Calculated properties

r2SCAN meta-GGA gives Si91C9 glass (2.411 g/cc) (remark: a learned potential made the glass) a static relative permittivity εr of 18.228. r2SCAN meta-GGA gives glassy Ni59Ti25Nb9Zr7 (remark: a learned potential made the glass; this method failed its lab check) a combined electronic and vibrational thermal conductivity at 100 K of 1.88 W/m·K, a combined electronic and vibrational thermal conductivity at 150 K of 2.66 W/m·K, a combined electronic and vibrational thermal conductivity at 200 K of 3.37 W/m·K, a combined electronic and vibrational thermal conductivity at 250 K of 4.07 W/m·K, a combined electronic and vibrational thermal conductivity at 400 K of 6.14 W/m·K and a combined electronic and vibrational thermal conductivity at 500 K of 7.53 W/m·K.